Co$_2$Ga$_4$Rh (I4/mmm)
functional: r²SCAN
mean Bader effective charge Q$_B$ of Co: -0.28 e
mean Bader effective charge Q$_B$ of Rh: -0.87 e
mean Bader effective charge Q$_B$ of Ga: 0.36 e